PBEsol gives the (100) surface of PtNiGeSi in P21 (14.6 Å film) a density of states within about 0.2 eV of the Fermi level of 0.446 states/eV per atom.
LDA gives MoPI in P6₃mc a density of states within about 0.2 eV of the Fermi level of 0.297 states/eV per atom.
PBEsol gives the (001) surface of rock-salt ScBi in Fm-3m (14.9 Å film) a density of states within about 0.2 eV of the Fermi level of 0.178 states/eV per atom.
PBEsol predicts that the r-Al₂Ti(001) surface (12.1 Å thick film) has a density of states within about 0.2 eV of the Fermi level of 0.477 states/eV per atom.
PBEsol predicts that W3Mo2 in Fmmm has a density of states within about 0.2 eV of the Fermi level of 0.525 states/eV per atom.
LDA predicts that the (0001) surface of Mn3Sn in P63/mmc (6.5 Å film) has a density of states within about 0.2 eV of the Fermi level of 1.601 states/eV per atom, a spin polarisation near the Fermi level of -22.64 % and a largest spin moment on one atom of 2.947 μB.
PBE+D3(BJ) predicts that the B2 MgAu(110) surface in Pm3̄m (18.4 Å thick film) has a density of states within about 0.2 eV of the Fermi level of 0.313 states/eV per atom.
PW91 predicts that the NiAs-type NiBi(101̄0) surface in P6₃/mmc (3.6 Å thick film) has a density of states within about 0.2 eV of the Fermi level of 1.281 states/eV per atom.
PBEsol predicts that a thin (110)-oriented layer of PtFe (approximately 11 Å thick, {100} in cubic notation, with manganese replacing the outermost iron) has a density of states within about 0.2 eV of the Fermi level of 0.818 states/eV per atom and a largest spin moment on one atom of 3.865 μB.
PBEsol gives the (010) surface of Y2Al2GeSi in Amm2 (8.0 Å film) (remark: doubtful) a density of states within about 0.2 eV of the Fermi level of 0.493 states/eV per atom.
AM05 gives the LaB₆(110) surface in Pm3̄m (8.8 Å thick film) a density of states within about 0.2 eV of the Fermi level of 0.302 states/eV per atom.
r2SCAN gives the TiGeSi(110) surface in Fdd2 (8.5 Å thick film) a density of states within about 0.2 eV of the Fermi level of 0.466 states/eV per atom.